When LaCoSi3 [Fmm2, no. 42] is calculated with HSE06, the cell volume per atom is 16 Å³/atom.